Simulation summary

hexagonal tungsten monocarbide, B_C, under -1.5% of biaxial strain in the (0001) plane, 1 in 18 | PBEsol | electronic density of states near the Fermi level (within about 0.4 eV): 0.195 states/eV per atom
ZnMgO2 in Pmc21, neutral v_Mg, 32-atom cell, from the pure elements | PBEsol | defect formation energy: 8.3 eV
ZnHgSSe (11-20) surface in R3m, 6.2 Å film | LDA | ionization potential: 5.7 eV
MnNiAgGa in P4mm, (110) surface, 8.1 Å film | PBE | surface energy γ: 1.2 J/m^2
GST-124 (GeSb2Te4), two-dimensional structure | PBEsol | a-axis length: 4.215 angstrom | distance between the outermost atomic planes: 10.75 angstrom
InGaAs2 in P3m1 | r²SCAN | average volume per atom: 26 A^3/atom
LaNiBN in P4/nmm | PBE | electronic density of states near the Fermi level (within about 0.2 eV): 0.394 states/eV per atom
In8Mg4SbAs3 in Cm | PET-OMat-S (machine-learned potential) | average volume per atom: 26 A^3/atom
Sn3GeO8 in Immm, N_O (site 3 of 3), 1 in 16 | AM05 | maximum atom-resolved spin moment: 0.556 μB
NbTaO5 in Pmc21, N_O (next to 1 Nb and 2 Ta), 1 in 20 | rSCAN | theoretical energy gap between occupied and unoccupied states: 1.346 eV
molybdenum diarsenide (MoAs2) in C2/m, (100) surface, 11.8 Å film | PBEsol | electronic density of states near the Fermi level (within about 0.2 eV): 0.586 states/eV per atom
Nb2Y5LaO14 in C2/m | PBE (remark: doubtful: the cell and its end members may not have kept one structure) | mixing enthalpy with respect to Cmcm La3NbO7 and Cmcm Y3NbO7: -16.83 meV/atom
Nb2LiNaBr12 in Pc | PBE+D3(BJ) (remark: without LO-TO splitting) | top zone-centre optical mode: 287 1/cm
Al3Ga2Sb5 (010) surface in Cm, 4.4 Å film | HSE06@PBE | ionization potential: 5.3 eV
HfWCo2Si2 in Pmc21, (010) surface, 7.1 Å film | AM05 | work function Φ: 3.5 eV
bcc gold | PBE | electronic density of states near the Fermi level (within about 0.4 eV): 0.312 states/eV per atom